With RPBE//rev-vdW-DF2, we obtain for the reaction CH3OH* → CH2OH* + H* on Mo(110) precovered with 6.2 Br per nm² (1.12 nm² cell) (remark: any barrier to entering the layer is left out) an ETS relative to the gas-phase reactant of 1.21 eV.
With PBE0-D3(BJ)//ωB97X-D3(BJ), we obtain for the gas-phase dissociative ionization e⁻ + Ga(iPr) → Ga + iPr⁺ + 2 e⁻ (remark: not checked against measurements) a thermochemical threshold at 0 K of 9.51 eV.
With harmonic transition-state theory on optB88-vdW//rev-vdW-DF2, we obtain for δ-Ni₂Si(100) (axes b < a < c), Ni-terminated: cyclo[C(CH₂CH₃)CH₂CH₂CH₂CH]* → cyclo[C(CH₂CH₃)CH₂CH₂CHCH]* + H* (remark: the same calculation in rev-vdW-DF2 missed its lab check on barriers) a log10 of the rate constant of the forward reaction in s⁻¹ at 200 °C of 4.6, a log10 of the rate constant of the forward reaction in s⁻¹ at 300 °C of 6.1, a log10 of the rate constant of the forward reaction in s⁻¹ at 400 °C of 7.2, a lg(k_rev/s⁻¹) at 300 °C, site-normalised, unit coverages of 8.3 and a log10 of the probability of reaction per surface impingement from the gas at 300 °C of 0.0.
With RPBE//rev-vdW-DF2, we obtain for CH₂CHCHO* → CHCHCHO* + H* on Cu(111) (remark: not checked against measurements) a reaction energy for separately adsorbed reactants and products of 0.39 eV.
With ωB97M-V//ωB97X-D3(BJ), we obtain for the reaction RuO₄(g) → RuO₃(g) + O(g) (remark: not checked against measurements; unsure, as CCSD(T) disagrees) a BDE(0 K) of 3.26 eV.
Calculations on a free-standing 2.92 nm thick (110) film of W (space group Im-3m) (13 atomic layers, 300 K, current along [001]) with RPBE on rescaled r²SCAN geometries (remark: not checked against measurements) yield a ballistic conductance normalised to width of 37.7 G₀/nm, an area-specific ballistic conductance G_bal/A of 0.994 ×10¹⁵ S/m², an area-normalized ballistic conductance relative to bulk of 1.10 and a relative conductivity σ/σ_bulk (constant-τ approximation, same τ for both) of 0.965.
Calculations on one Cr atom on free-standing monolayer 1H-MoS2 with two S vacancies, one in each face and as close as they can be (where it lands) with r²SCAN+rVV10 yield a Bader charge of Cr of 0.76 e, a Cr magnetic moment (Hirshfeld) of 4.18 μ_B, a net magnetic moment (spin) of 4 μ_B and a minimum Cr–Mo distance of 2.73 angstrom.
Calculations on the gas-phase dissociative ionization e⁻ + PH2(NMe2) → PH(NMe2)⁺ + H + 2 e⁻ with CCSD(T)//ωB97X-D3(BJ) (remark: not checked against measurements) yield a thermochemical threshold at 0 K of 9.76 eV.
With r2SCAN meta-GGA, we obtain for an O atom (bonded to 2 Ga and 1 Zn at 1.84 to 2.00 Å) in amorphous indium gallium zinc oxide with an atomic ratio of In:Ga:Zn = 1:3:6 (defect-free, melt-quenched sample 4) (remark: such values missed their lab check; a learned potential made the glass; the sign means little, as η is near 1) a C_Q(¹⁷O) of -5.51 MHz and an asymmetry parameter η of the electric field gradient tensor of 0.93.
Calculations on an In atom (with a share of the trapped electrons; neighbours O at 2.19, 2.19 and 2.23 Å; H at 2.33 Å; nearest metal In at 3.02 Å; 2.1 Å from the defect) at an O vacancy holding one H (charge -1; as H on metal; the missing O was bonded to 2 In, 1 Ga and 1 Zn; nearest metals Zn at 1.9 Å, Ga at 2.0 Å, In at 2.1 Å, In at 2.4 Å and Ga at 3.4 Å) in amorphous indium gallium zinc oxide with an atomic ratio of In:Ga:Zn = 3:1:2 with LAK ΔSCF on r²SCAN geometries (remark: not checked against measurements; a learned potential made the glass; it may ionize in a larger cell; metals trap two of the electrons, and in HSE06 such forms are almost never as stable as charge +1; without the cell's charged background, about 0.2 eV higher per unit of positive charge) yield an In 3d BE shift vs. mean In BE of the defect-free film of -0.38 eV.
With r²SCAN ΔSCF on r²SCAN+rVV10 geometries, we obtain for a surface Ta atom (bonded to 5 N and H, and to C of the adsorbate; 0.7 Å below the adsorbate-free surface's top heavy atom) beside intact adsorbed SiMe3(NHSiMe3) on bare, distorted (100) surface of cubic TaN (θ = 0.65 nm⁻²) (remark: its lab check passed, but had no case like this; the thin slab distorts; the surface is metastable, as it has a lower form; the slab is probably too thin, so it may be 0.4 eV off; its calibration, in a metal, may not carry over; at best metastable, as a reacted form is lower) a Ta 4f7/2 core-electron binding energy (CEBE) from EF on a scale anchored to one measured line of 23.85 eV.
Calculations on the reaction [C4H3S]* + Ru(tmm)(CO)3 → [C4H3S]Ru(tmm)(CO)2* + CO (Ru(tmm)(CO)3 = tricarbonyl(trimethylenemethane)ruthenium) at a full inhibitor layer of thiophene (bound by thiophene → C4H3S* + ½ H2; 3.9 per nm²), less one molecule per cell, on TiN(100) (clean surface) (10 Pa gas pressure, 1.78 nm² cell) with transition-state theory on r²SCAN+rVV10 (remark: not checked against measurements; other bonds change too; with estimated vibrations) yield a −kB d ln k_des/d(1/T) of the gaseous product at 250 °C of 0.45 eV, a log10 of the frequency factor for desorption of the gaseous product in s⁻¹ at 250 °C of 13.9 and a log10(k_des/s⁻¹) of the gaseous product at 250 °C of 9.6.
With r2SCAN meta-GGA, we obtain for Ta (space group #229) (under (001)[100] shear, all other stress components relaxed) an elastic strain energy per atom at a shear strain of 21% of 163.3 meV/atom, an elastic strain energy per atom at a shear strain of 21.9% of 178.3 meV/atom and an elastic strain energy per atom at a shear strain of 22.3% of 186.1 meV/atom.
With binary-encounter-Bethe (BEB) theory on Hartree-Fock orbitals with an ωB97M-V threshold, we obtain for gaseous Zr(OtBu)2 (name: bis(tert-butoxo)zirconium) (remark: not checked against measurements; Hartree-Fock's electronic state may differ from DFT's; spin-contaminated) a total ionisation cross section σ_ion for 50 eV electrons of 26.4 Å², a total ionisation cross section σ_ion for 70 eV electrons of 28.2 Å², a total ionisation cross section σ_ion for 100 eV electrons of 27.6 Å², a total ionisation cross section σ_ion for 200 eV electrons of 22.1 Å², a total ionisation cross section σ_ion for 500 eV electrons of 13.1 Å² and a total ionisation cross section σ_ion for 1000 eV electrons of 7.96 Å².
With RPBE, we obtain for the Σ3 (112)[1-10] symmetric tilt grain boundary in fcc Au (remark: not checked against measurements) a work of separation, W_sep of 1.06 J/m^2.
With harmonic transition-state theory on RPBE//rev-vdW-DF2, we obtain for the surface reaction Ti(C₂H₄)(CH₃)Cl₂_ads → Ti(CH₃)Cl₂_ads + C₂H₄_ads on Al₃Ti(110), Al termination a log10 of the rate constant of the forward reaction in s⁻¹ at 200 °C of 8.5, a log10 of the rate constant of the forward reaction in s⁻¹ at 300 °C of 9.4, a log10 of the rate constant of the forward reaction in s⁻¹ at 400 °C of 10.0 and a lg(k_rev/s⁻¹) at 300 °C, site-normalised, unit coverages of 12.1.